Computed values

P21/c ZrO₂ co-doped with 12.5% Y and 6.25% Ge on the cation sublattice, charge-compensated by vacancies on 3.12% of O sites, zero pressure, one Zr₂₆Y₄Ge₂O₆₂ SQS / r2SCAN+rVV10 / mean bond length around Ge: 1.905 Å